First-principles data

With MACE-MPA-0 (machine-learned potential), we obtain for hexagonal Sc2GeO [P63/mmc, No. 194] a bulk modulus of 121 GPa.
With MACE-MPA-0 (machine-learned potential), we obtain for tetragonal V7Pt [I4/mmm, No. 139] a bulk modulus of 212 GPa.
With PET-MAD-S 1.6 (machine-learned potential), we obtain for tetragonal Zr2Ti3WC6 [P4/mmm, No. 123] a bulk modulus of 239 GPa.
With optPBE-vdW, we obtain for tetragonal RuPtAl2 [P4/mmm, No. 123] a bulk modulus of 197 GPa.
Calculations on trigonal MgCd2ZnSe4 [P3m1, No. 156] with PET-MAD-S 1.6 (machine-learned potential) yield a bulk modulus of 50 GPa.
With MACE-MPA-0 (machine-learned potential), we obtain for monoclinic Ag2HgGeTe2S2 [C2, No. 5] a bulk modulus of 37 GPa.
Calculations on Li2SrCaSb2 [P-3m1] with PET-MAD-S 1.6 (machine-learned potential) yield a bulk modulus of 36 GPa.
Calculations on orthorhombic Mo3Ag [Immm, No. 71] with MACE-MPA-0 (machine-learned potential) yield a bulk modulus of 181 GPa.
With PET-OMAD-S (machine-learned potential), we obtain for Zr4C3O [Cmmm] a bulk modulus of 208 GPa.
Calculations on orthorhombic HgZnSTe [I212121, No. 24] with PET-MAD-S 1.6+D3(BJ) (machine-learned potential) yield a bulk modulus of 54 GPa.
With PET-MAD-S 1.6+D3(BJ) (machine-learned potential), we obtain for trigonal Au2TiF6 [P-31m, No. 162] (remark: doubtful: the cell is unstable against strain in DFT) a bulk modulus of 85 GPa.
With PET-OMAD-S (machine-learned potential), we obtain for Ta2WAl [P4/mmm] a bulk modulus of 195 GPa.
With PBEsol, we obtain for CaInGaTe4 [I-4] a bulk modulus of 24 GPa.
With PBEsol, we obtain for orthorhombic InS [Pnnm, No. 58] (remark: doubtful: it relaxed to a cell whose proportions differ from the given one's by over 8%) a bulk modulus of 34 GPa.
Calculations on rhombohedral Ba2AgO2F [R-3m, No. 166] with PET-OMAD-S (machine-learned potential) yield a bulk modulus of 49 GPa.
Calculations on orthorhombic MoWGe2Si2 [Cmmm, No. 65] with PET-OMAD-S (machine-learned potential) yield a bulk modulus of 195 GPa.
With Stillinger-Weber (force field), we obtain for orthorhombic ZnHg2Te3 [I212121, No. 24] a bulk modulus of 53 GPa.
Calculations on RbK4AgSb2 [R-3m] with PBEsol+D4+SOC yield a bulk modulus of 17 GPa.
Calculations on hexagonal NbZrCGe [P-6m2, No. 187] with PBEsol yield a bulk modulus of 182 GPa.
Calculations on Fr2CuAgTiS4 [C222] with PBEsol yield a bulk modulus of 33 GPa.
Calculations on tetragonal MgLa2Y [P4mm, No. 99] with MACE-MPA-0 (machine-learned potential) yield a bulk modulus of 32 GPa.
With PBEsol, we obtain for tetragonal HfZrMoPd [P4mm, No. 99] a bulk modulus of 164 GPa.
Calculations on monoclinic VRh [P2/m, No. 10] with HISS yield a bulk modulus of 271 GPa.
Calculations on orthorhombic SrSnSeTe [Pmm2, No. 25] with SevenNet-0 (machine-learned potential) yield a bulk modulus of 29 GPa.